S4TeZr (space group P2/m) (+5.4% shear strain between [100] and [010]) was studied in PET-OMat-S+D3(BJ) (machine-learned potential), where its energy relative to the unstrained cell equals 1.984 meV/atom and its shear stress equals 0.489 GPa.